Calculated properties

N-adatom 2×2 surface of GaN(0001), covered with H, neutral Ca atom on Ga's site, slab model with a 1.05 nm² lateral cell
functional: r2SCAN+rVV10
remark: includes a rearrangement of the surface; the polar slab has an unscreened field
mean length of the Ca atom's bonds to the host (in the top atomic layer (a covered site)): 2.24 Å